We ran DFT (PBEsol) on the (010) facet of monoclinic SnGe<sub>3</sub>Se<sub>2</sub>Te<sub>2</sub> (Cm, #8) (4.1 Å film) and found that its mean distance to the nearest neighbour is 2.635 Å, its distance between the film's outermost nuclei is 2.288 Å and its shortest distance between two atoms is 2.538 Å.
We ran DFT (PBEsol) on the (001) facet of beta-tin Si (12.4 Å film) and found that its mean distance to the nearest neighbour is 2.444 Å, its distance between the film's outermost nuclei is 11.82 Å and its shortest distance between two atoms is 2.402 Å.
We ran r2SCAN meta-GGA on the (110) facet of AlAs (12.0 Å film) and found that its mean distance to the nearest neighbour is 2.436 Å, its distance between the film's outermost nuclei is 10.47 Å and its shortest distance between two atoms is 2.417 Å.
We ran r2SCAN+D3(BJ) on a two-dimensional crystal of rhombohedral Mo<sub>3</sub>WS<sub>4</sub>Se<sub>4</sub> (R3m, #160) (1 layer) and found that its mean distance to the nearest neighbour is 2.444 Å, its height between the outermost atoms is 3.220 Å and its lattice constant a is 6.475 Å.
We ran r2SCAN meta-GGA on the (110) facet of tetragonal Ba<sub>2</sub>S<sub>3</sub> (I4<sub>1</sub>md, #109) (8.3 Å film) and found that its mean distance to the nearest neighbour is 2.653 Å, its distance between the film's outermost nuclei is 8.042 Å and its shortest distance between two atoms is 2.094 Å.
When the (10-10) surface of Ga2InN3 (P-3m1) (10.7 Å film) is calculated with DFT (PBEsol), the mean distance to the nearest neighbour is 1.950 Å, the distance between the film's outermost nuclei is 10.17 Å and the shortest distance between two atoms is 1.868 Å.
We ran DFT (PBE) on the (0001) facet of rhombohedral GaAlO<sub>3</sub> (R-3, #148) (4.5 Å film) and found that its mean distance to the nearest neighbour is 1.826 Å, its distance between the film's outermost nuclei is 2.799 Å and its shortest distance between two atoms is 1.803 Å.
When a sheet of As4SeS5 is calculated with DFT (PBE), the mean distance to the nearest neighbour is 2.301 Å, the height between the outermost atoms is 2.623 Å, the lattice constant a is 4.514 Å, the lattice constant b is 11.57 Å, the mean distance from Se to its 2 nearest neighbours is 2.456 Å and the mean distance from S to its 2 nearest neighbours is 2.296 Å.
We ran r2SCAN meta-GGA on the (001) surface of In (Im-3m) (11.2 Å film) and found that its mean distance to the nearest neighbour is 3.200 Å, its distance between the film's outermost nuclei is 9.030 Å and its shortest distance between two atoms is 3.199 Å.
When the (11-20) facet of trigonal InAl<sub>2</sub>N<sub>2</sub>P (P3m1, #156) (6.9 Å film) is calculated with r2SCAN meta-GGA, the mean distance to the nearest neighbour is 1.963 Å, the distance between the film's outermost nuclei is 6.251 Å and the shortest distance between two atoms is 1.810 Å.
We ran DFT (PBEsol) on the (010) surface of Co2PAs (Pmn21) (10.4 Å film) and found that its mean distance to the nearest neighbour is 2.238 Å, its distance between the film's outermost nuclei is 9.750 Å and its shortest distance between two atoms is 2.177 Å.
When the (010) facet of monoclinic RhSi (P2<sub>1</sub>/c, #14) (4.6 Å film) is calculated with DFT (PBE), the mean distance to the nearest neighbour is 2.376 Å, the distance between the film's outermost nuclei is 2.839 Å and the shortest distance between two atoms is 2.360 Å.
When the (110) facet of cubic AgCd (Pm-3m, #221) (4.7 Å film) is calculated with r2SCAN meta-GGA, the mean distance to the nearest neighbour is 2.901 Å, the distance between the film's outermost nuclei is 2.514 Å and the shortest distance between two atoms is 2.901 Å.
When the (110) surface of MnNiAlSi (F-43m) (6.0 Å film) is calculated with DFT (PBE) (remark: doubtful), the mean distance to the nearest neighbour is 2.420 Å, the distance between the film's outermost nuclei is 4.619 Å and the shortest distance between two atoms is 2.368 Å.
When the (0001) facet of hexagonal La<sub>2</sub>O<sub>3</sub> (12.1 Å film) is calculated with DFT (PBEsol), the mean distance to the nearest neighbour is 2.411 Å, the distance between the film's outermost nuclei is 10.19 Å and the shortest distance between two atoms is 2.334 Å.
We ran DFT (PBE) on the (11-20) facet of rhombohedral AlBAs<sub>2</sub> (R3m, #160) (5.6 Å film) and found that its mean distance to the nearest neighbour is 2.163 Å, its distance between the film's outermost nuclei is 4.506 Å and its shortest distance between two atoms is 2.059 Å.
We ran DFT (PBE) on the (100) facet of orthorhombic TiTaSiGe (Pmn2<sub>1</sub>, #31) (7.0 Å film) and found that its mean distance to the nearest neighbour is 2.522 Å, its distance between the film's outermost nuclei is 5.665 Å and its shortest distance between two atoms is 2.479 Å.
When the (001) facet of rocksalt InP (Fm-3m, #225) (13.6 Å film) is calculated with DFT (PBEsol), the mean distance to the nearest neighbour is 2.697 Å, the distance between the film's outermost nuclei is 11.00 Å and the shortest distance between two atoms is 2.658 Å.
We ran DFT (PBEsol) on the (111) facet of cuprite (Cu<sub>2</sub>O) (7.3 Å film) and found that its mean distance to the nearest neighbour is 1.831 Å, its distance between the film's outermost nuclei is 6.152 Å and its shortest distance between two atoms is 1.814 Å.
When a (110)-cut slab of InN (about 8 Å thick, with Ga for the outermost In) is calculated with DFT (PBEsol), the mean distance to the nearest neighbour is 2.154 Å, the height between the outermost atoms is 6.258 Å and the distance from a replaced site to the nearest atom of the rest of the film is 2.069 Å.
We ran r2SCAN+D3(BJ) on a sheet of ZrSn2S6 (C2/m) (2 layers) and found that its mean distance to the nearest neighbour is 2.560 Å, its height between the outermost atoms is 8.902 Å and its mean spacing of the layers is 5.963 Å.
When the (001) facet of high-temperature clinoenstatite (MgSiO<sub>3</sub>) (7.4 Å film) is calculated with DFT (PBE), the mean distance to the nearest neighbour is 1.696 Å, the distance between the film's outermost nuclei is 6.173 Å and the shortest distance between two atoms is 1.543 Å.
We ran DFT (PBEsol) on the (010) facet of orthorhombic Co<sub>2</sub>Ge (Pnma, #62) (3.8 Å film) and found that its mean distance to the nearest neighbour is 2.421 Å, its distance between the film's outermost nuclei is 2.651 Å and its shortest distance between two atoms is 2.415 Å.
When the (11-20) facet of rhombohedral CoCu (R-3m, #166) (7.5 Å film) is calculated with DFT (PBE), the mean distance to the nearest neighbour is 2.413 Å, the distance between the film's outermost nuclei is 6.269 Å and the shortest distance between two atoms is 2.338 Å.
We ran DFT (PBEsol) on the (11-20) facet of rhombohedral GeS (R3m, #160) (11.3 Å film) and found that its mean distance to the nearest neighbour is 2.444 Å, its distance between the film's outermost nuclei is 9.356 Å and its shortest distance between two atoms is 2.389 Å.
We ran r2SCAN+D3(BJ) on a two-dimensional crystal of monoclinic WMoSSe<sub>3</sub> (Cm, #8) (1 layer) and found that its mean distance to the nearest neighbour is 2.468 Å, its height between the outermost atoms is 3.375 Å, its lattice constant a is 3.269 Å and its lattice constant b is 5.662 Å.
When the (11-20) surface of PtSTe (P3m1) (3.8 Å film) is calculated with DFT (PBEsol), the mean distance to the nearest neighbour is 2.294 Å, the distance between the film's outermost nuclei is 2.959 Å and the shortest distance between two atoms is 2.220 Å.
When a two-dimensional crystal of monoclinic NbSnS<sub>4</sub> (C2/m, #12) (1 layer) is calculated with PBE+D3(BJ), the mean distance to the nearest neighbour is 2.474 Å, the height between the outermost atoms is 2.968 Å, the lattice constant a is 3.507 Å and the lattice constant b is 6.446 Å.
When the (010) facet of monoclinic ordered Ge<sub>0.5</sub>Si<sub>0.5</sub>O<sub>2</sub> (Pc, #7) (14.1 Å film) is calculated with DFT (PBEsol), the mean distance to the nearest neighbour is 1.647 Å, the distance between the film's outermost nuclei is 13.44 Å and the shortest distance between two atoms is 1.620 Å.
When the (110) surface of NiCuAl2 (P4/mmm) (4.1 Å film) is calculated with DFT (PBEsol), the mean distance to the nearest neighbour is 2.467 Å, the distance between the film's outermost nuclei is 2.147 Å and the shortest distance between two atoms is 2.436 Å.
When the (010) facet of orthorhombic PdNiSi<sub>2</sub> (Pmn2<sub>1</sub>, #31) (5.4 Å film) is calculated with DFT (PBEsol), the mean distance to the nearest neighbour is 2.326 Å, the distance between the film's outermost nuclei is 4.207 Å and the shortest distance between two atoms is 2.259 Å.
We ran DFT (PBEsol) on the (100) surface of rutile GeO2 (P42/mnm) (11.1 Å film) and found that its mean distance to the nearest neighbour is 1.868 Å, its distance between the film's outermost nuclei is 10.85 Å and its shortest distance between two atoms is 1.833 Å.